Formula  System  Method  Remark  Result
N on O's site in amorphous InGaZnO4 of low density (5.53 g/cm³)  at an O site originally bonded to In at 2.13 Å, In at 2.16 Å, In at 2.22 Å, In at 2.34 Å  DD-PBE0  a learned potential made the glass; not checked against measurements, and a related check on crystals missed; one site in one model  V_O filling energy per ½N2 (charge 0 vacant, -1 occupied, εF at the CBM, negative if energy is released) -0.12 eV; V_O filling energy per ½N2 (charge +2 vacant, -1 occupied, εF at the CBM, negative if energy is released) -2.27 eV
methylated amorphous SiO2 as a model for SiOCH, with 2.8 Si–CH3 nm⁻² and 1.4 OH nm⁻²  reaction O-H* + Ru(EtCp)2 → O-Ru(EtCp)* + EtCpH (Ru(EtCp)2 = bis(ethylcyclopentadienyl)ruthenium) at a full inhibitor layer of HCOOH (bound by HCOOH + OH* → CHO2* + H2O; 1.4 per nm²), less one molecule per cell,, 1.45 nm² cell, gas at 10 Pa  transition-state theory on ωB97M-V//r2SCAN+rVV10  not checked against measurements; one patch of a glass that a learned potential made; the slab may have a lower form; with estimated vibrations  Arrhenius activation energy for reaction from the adsorbed state (250 °C) 2.69 eV; log10(k/s⁻¹) from the adsorbed state at 250 °C -12.8; log10 kr (reverse reaction, kr in s⁻¹) at 250 °C 7.0; Arrhenius activation energy for desorption of the gaseous product at 250 °C 1.17 eV; log10 k in s⁻¹ for the product desorption step at 250 °C 8.0; log10 of the reactive sticking probability at 250 °C -25.0